DFT results

compound; space group; case; functional; result
Cs2AuRhF6; Fm-3m, No. 225; lattice fixed to that of Cs2AgRhF6; DD-r2SCANH; "absorption edge at α = 10 μm⁻¹ 4.481 eV; power reflection coefficient at 589 nm 8.703 %; RI at 589 nm 1.837; extinction coefficient at 589 nm 0.000; RI at 193 nm 0.982; extinction coefficient at 193 nm 0.538"
Ti4NiAl5; P4/mmm; -; r²SCAN; density of states within about 0.2 eV of the Fermi energy 0.656 states/eV per atom
Ge3Si6C; Imm2, No. 44; -; GFN1-xTB (tight binding); volume 20.2 Å³/atom
TaNb2Cr2N5; Imm2, No. 44; -; r²SCAN; "density of states within about 0.2 eV of the Fermi energy 0.414 states/eV per atom; electron spin polarization in an energy window around EF 3.23 %; largest on-site spin moment 2.614 Bohr magnetons"